r²SCAN+U gives the (11-20) rhombohedral lanthanum cobalt manganese oxide surface (O-terminated, with O and O beneath, from the bulk band edges) a valence band maximum below the vacuum level of 5.7 eV.